ion-pair production in the gas phase (e + TaCl₂(NH₂) → TaCl(NH₂)⁺ + Cl⁻ + e) by PBE0-D3(BJ)//ωB97X-D3(BJ) (remark: not checked against measurements; a ground state's spin is unsure) -> thermochemical threshold energy at 0 K 8.44 eV
e + Sb(NH₂)₃ → NH₂ + Sb(NH₂)₂+ + 2e (dissociative ionization, gas phase) by r2SCAN-D4//ωB97X-D3(BJ) (remark: not checked against measurements) -> thermochemical threshold energy at 0 K 9.18 eV
B in place of one Mo atom 4.6 Å below the Mo/Si-terminated tetragonal MoSi2(110) surface, B relaxes off the site by RPBE on rescaled rev-vdW-DF2 geometries (remark: the same calculation in rev-vdW-DF2 missed its lab check on pure metals; metastable, as the impurity lies lower away from the site) -> substitution energy (B taken from gaseous BH3 minus 3/2 H2, Mo returned to solid Mo) 4.39 eV
non-crystalline In–Ga–Zn oxide with [In]:[Ga]:[Zn] = 2:1:1, Zn atom (with a share of the trapped electrons; neighbours O at 2.00, 2.00 and 2.02 Å; nearest metal In at 2.85 Å; 1.43 Å from the defect) at an O vacancy (charge 0; the missing O was bonded to 2 In, 1 Ga and 1 Zn; nearest metals Zn at 1.4 Å, In at 2.3 Å, In at 2.4 Å, Ga at 2.4 Å and Zn at 3.5 Å) by LAK ΔSCF on r2SCAN geometries (remark: not checked against measurements; a learned potential made the glass; it may ionize in a larger cell) -> core-level Zn 2p binding-energy shift (relative to its element's mean in the defect-free film) -0.23 eV
gaseous Se(NH2)(OiPr), name: amido(isopropoxo)selenium by ωB97M-V//ωB97X-D3(BJ) (remark: not checked against measurements) -> vertical ionization energy 8.60 eV, adiabatic electron affinity 0.29 eV, anion vertical detachment energy 2.27 eV
gas-phase reaction SiHMe(OEt)2 + H2O → SiMe(OH)(OEt)2 + H2 by r2SCAN-D4//PBE0-D3(BJ) (remark: not checked against measurements; the barrier from the reactants' complex may be much higher) -> activation enthalpy at 298 K (one step, from separated reactants) 110.5 kJ/mol
Rh(cyclo-CCHCHCHCH)(CH₂CHCHCH₂)(ads) on Rh(111) by r2SCAN+rVV10//rev-vdW-DF2 (remark: the same calculation in rev-vdW-DF2 missed its lab check; the slab's lower magnetic state isn't used) -> formation energy (against Rh(s), CH4(g) and H2(g)) 8.44 eV
O interstitial in amorphous In-Ga-Zn-O (In:Ga:Zn = 4:2:3), charge -2, as an oxide ion, with O bonded to Ga at 1.81 Å, Zn at 1.90 Å, In at 2.12 Å by r2SCAN (remark: a learned potential made the glass) -> highest harmonic wavenumber of the defect's atoms, with the host held 644 cm-1, Bader charge of that O -1.28 e
the gas-phase dissociative electron attachment e⁻ + InCl3(NMe3) → InCl2(NMe3)⁻ + Cl by r2SCAN-D4//ωB97X-D3(BJ) (remark: not checked against measurements) -> thermochemical threshold energy at 0 K 1.49 eV
amorphous In-Ga-Zn oxide (In:Ga:Zn = 4:1:1), O atom (bonded to 3 In and 1 Zn at 2.02 to 2.32 Å), defect-free, quenched sample 2 by LAK on r2SCAN geometries (remark: such values missed their lab check; a learned potential made the glass; the sign means little, as η is near 1) -> quadrupole coupling C_Q of ¹⁷O 2.88 MHz
alpha-SnO, point defect Taᵢ by DD-RSH-CAM (remark: an unsure finite-size correction; a lower state may be missing; spin-orbit coupling matters here, and is left out; less sure for a partly filled d or f shell; a charge may not be stable; the host's gap may be too wide; this method missed its lab check) -> transition level above valence band (+3/+2) 0.15 eV, transition level below conduction band (+3/+2) 0.35 eV, transition level above valence band (+2/+1) 0.28 eV, transition level below conduction band (+2/+1) 0.22 eV, transition level above valence band (+1/0) 0.32 eV, transition level below conduction band (+1/0) 0.18 eV
substitutional H on an O site in amorphous indium zinc oxide (In/Zn = 1/5), Fermi level at the conduction band minimum, against ½O2 and ½H2 by DD-PBE0 (remark: a learned potential made the glass; not checked against measurements; some of its traps are shallow in r2SCAN, and may ionise in a larger cell) -> standard deviation over sites of the formation energy (charge -1) 0.58 eV
an extra Cu atom in amorphous Ti47N33O20, relaxed from the largest voids, mean over sites by r2SCAN (remark: not checked against measurements; a learned potential made the glass; the glass settled further at some sites) -> solution energy (against bulk Cu) 1.61 eV
reaction Co(CH3CH(CH3)NCHCHNC(CH3)CH3)(iPr-dad)* → Co(iPr-dad)* + CH3CH(CH3)NCHCHNC(CH3)CH3* on Al/Co-terminated CoAl(110), iPr-dad: 1,4-diisopropyl-1,4-diazabutadiene by harmonic transition-state theory on optB88-vdW//rev-vdW-DF2 (remark: the same calculation in rev-vdW-DF2 missed its lab check on barriers; the program warned about an electronic state; the barrier may be far too high, as the path may not begin at the reactant's lowest pose) -> log10 of the forward rate constant in s⁻¹ (200 °C) -2.4, log10 of the forward rate constant in s⁻¹ (300 °C) 0.3, log10 of the forward rate constant in s⁻¹ (400 °C) 2.2
C-type Dy₂O₃, point defect As_O by r2SCAN with HSE06 band edges (remark: an unsure finite-size correction; the host's gap may be too narrow; this method missed its lab check; 4f levels left out) -> transition level above valence band (+5/+3) 1.82 eV, transition level below conduction band (+5/+3) 3.63 eV, transition level above valence band (+3/+1) 2.03 eV, transition level below conduction band (+3/+1) 3.42 eV
amorphous TiO2 with 4.1 OH per nm², reaction C2H3O2* + H2 → AcOH + H* at a full inhibitor layer of acetic acid (bound by AcOH + OH* → C2H3O2* + H2O; 4.1 per nm²), 1.46 nm² cell, gas at 10 Pa by transition-state theory on ωB97M-V//r2SCAN+rVV10 (remark: r2SCAN+rVV10 missed its lab check on layers' densities and losses; one patch of a glass that a learned potential made) -> Arrhenius activation energy of desorption of the gaseous product (250 °C) 0.94 eV, log10 of the rate constant of desorption of the gaseous product in s⁻¹ (250 °C) 9.2
dissociative electron attachment to gas-phase SbH₂Cl yielding H⁻ and SbHCl by CCSD(T)//ωB97X-D3(BJ) (remark: not checked against measurements) -> thermochemical threshold energy at 0 K 1.97 eV
amorphous InGaZnO4 (cooled at 3 K/ps), O atom (bonded to 3 In at 2.12 to 2.23 Å), defect-free, quenched sample 2 by LAK on r2SCAN geometries (remark: such values missed their lab check; a learned potential made the glass) -> quadrupole coupling C_Q of ¹⁷O 4.20 MHz
methylated a-SiO₂ slab modeling SiOCH, bearing 2.8 Si-CH₃ groups and 1.4 OH groups per nm², reaction O-H* + Ru(dmbd)(CO)3 → O-Ru(CO)3(dmbd·H)* (Ru(dmbd)(CO)3 = tricarbonyl(2,3-dimethylbutadiene)ruthenium), 1.45 nm² cell, gas at 10 Pa by transition-state theory on r2SCAN+rVV10 (remark: this method missed its lab check on sticking probabilities; a lower path may exist; one patch of a glass that a learned potential made; the slab may have a lower form) -> Arrhenius activation energy of the reaction from the adsorbed state (250 °C) 1.14 eV, log10 of the prefactor of the reaction from the adsorbed state in s⁻¹ (250 °C) 12.1, log10 of the rate constant of the reaction from the adsorbed state in s⁻¹ (250 °C) 1.1, log10 of the reverse rate constant in s⁻¹ (250 °C) 1.6, log10 of the forward rate per site in s⁻¹, ignoring the reverse reaction (250 °C) -7.8
the gas-phase dissociative electron attachment e⁻ + PCl2(OEt) → PCl(OEt) + Cl⁻ by r2SCAN-D4//ωB97X-D3(BJ) (remark: not checked against measurements) -> thermochemical threshold energy at 0 K -0.03 eV
m-HfO₂, point defect Ni_Hf, charge 0, spin 1, about C1 symmetry, nucleus: O with 1 Ni at 1.86 Å and 2 Hf at 2.05 to 2.12 Å, 1.86 Å from the atom with the most spin by PBEsol on HSE06 geometries (remark: the ground state is unsure; not a gapped ground state in this method) -> isotropic ¹⁷O hyperfine coupling a -5.43 MHz, axial ¹⁷O hyperfine coupling b (A∥ = a + 2b) -1.13 MHz, quadrupole coupling eQVzz/h of ¹⁷O -6.15 MHz, net spin on the atom (in its Voronoi cell) 0.010 electrons
second transition state in the aqueous cleavage of the Si-Si bond of Si(SiH3)2(OH)-SiH3 (a cluster model of silicon) by OH⁻, 3 further explicit waters, etchant at 1 mol/L, associative path; at this point: Si-Si breaks by ωB97M-V/SMD//B3LYP-D4 -> Si-Si Wiberg bond order (bond to the leaving group) 0.07, intrinsic atomic orbital charge on the central Si 1.06 e, intrinsic atomic orbital charge on the leaving Si -0.28 e
gas-phase reaction ReCl4 → ReCl3 + Cl by PBE0-D3(BJ) (remark: a ground state's spin is unsure) -> bond dissociation enthalpy at 298 K 313.9 kJ/mol, reaction entropy at 298 K and 1 bar 138 J/(mol K)
the Σ49 (9-14)[11-2] symmetric tilt grain boundary in fcc Cu by r2SCAN -> shortest Cu-Cu distance 2.24 Å
Ni(iPr-amd) adsorbed on Ni/Si-terminated NiSi(111), iPr-amd: N,N'-diisopropylacetamidinate by rev-vdW-DF2 -> net Bader charge on the adsorbate -0.81 e, work function change on adsorption (one adsorbate per 1.54 nm²) -0.99 eV, highest harmonic wavenumber of the adsorbate 3145 cm-1
atomic Cl adsorbed on W(110) by rev-vdW-DF2 (remark: this method missed its lab check) -> adsorption energy (negative if bound) -4.26 eV, formation energy (against HCl(g) and H2(g)) -1.99 eV
anatase TiO2 with 1 Hf for Ti in 16 formula units, stress-free, space group P-4m2, the ideal anatase cell's axes a ≤ b, single domain at 0 K and fixed strain by PBEsol (remark: the same calculation in r2SCAN+rVV10 missed its lab check) -> mean static permittivity 55.9, static permittivity along a 69.7, static permittivity along b 69.7, static permittivity along c 28.1
amorphous Si₃N₄ with surface densities of 4.3 NH₂ and 4.3 NH per nm², reaction C2H5S2* → C2H4S + S* + H* at a full inhibitor layer of 1,2-ethanedithiol (bound by ethanedithiol + NH2* → C2H5S2* + NH3; 3.4 per nm²), 1.16 nm² cell by transition-state theory on optB88-vdW//r2SCAN+rVV10 (remark: r2SCAN+rVV10 missed its lab check on layers' densities and losses; its edge-sharing tetrahedra may be unusually reactive; one patch of a glass that a learned potential made; other bonds change too; the reference surface relaxed to a lower form; the slab has a lower form) -> Arrhenius activation energy of the forward reaction (250 °C) 2.07 eV, log10 of the rate constant of the forward reaction in s⁻¹ (250 °C) -7.6, log10 of the reverse rate constant in s⁻¹ (250 °C) -1.4, Arrhenius activation energy of desorption of the gaseous product (250 °C) 0.58 eV, log10 of the rate constant of desorption of the gaseous product in s⁻¹ (250 °C) 10.0
4H-SiC [P63mc], interstitial H next to interstitial O, 4H polytype, charge -1, Cs symmetry, local vibrational mode: the 4th highest of 4, an asymmetric C-O-Si stretch by r2SCAN (remark: the structure may be metastable in r2SCAN) -> isotope shift of the harmonic wavenumber (¹⁸O in place of ¹⁶O at the defect's O) -42.1 cm-1, isotope shift of the harmonic wavenumber (¹³C in place of ¹²C at a C 1.41 Å from the defect's O) -15.2 cm-1
Mg_W in free-standing monolayer 2H-WSe₂ by HSE06 (remark: the spin is unsure; such sites, shapes and spins missed their lab check) -> net spin moment (charge 0) 2 μB, net spin moment (charge -1) 3 μB, net spin moment (charge -2) 2 μB
D022 Al3Ta [I4/mmm], D022 structure by RPBE (remark: not checked against measurements) -> electron-phonon coupling constant λ 0.155, transport electron-phonon coupling constant λ_tr (along a) 0.156, transport electron-phonon coupling constant λ_tr (along c) 0.194, logarithmic average phonon energy ω_log 24.7 meV
Mo(110) (clean surface), reaction Mo(NtBu)2(NMe2)2 → Mo(NtBu)(NMe2)2* + NtBu* (Mo(NtBu)2(NMe2)2 = bis(tert-butylimido)bis(dimethylamido)molybdenum) at a full inhibitor layer of acetic acid (bound by AcOH → C2H3O* + O* + ½ H2; 3.9 per nm²), less one molecule per cell,, 1.54 nm² cell by rev-vdW-DF2//r2SCAN+rVV10 (remark: not checked against measurements; from a constrained structure, not a true saddle; the inhibitors move aside, over an unknown barrier) -> transition-state energy (relative to the separated reactants) 0.83 eV, activation barrier (from the adsorbed state) 1.89 eV, shift of the transition-state energy by the inhibitor (inhibited less uninhibited surface, each at its best site) 5.03 eV